First-principles data

[r²SCAN] SrZr4(PO4)6 in R-3: energy separation ΔE to the next valence band = 0.00 eV
[r²SCAN] Ag7Sb in Fm-3m: lightness in the CIE L*a*b* color space = 90, CIELAB red-green coordinate a* = 1, b* = 7, C* = 7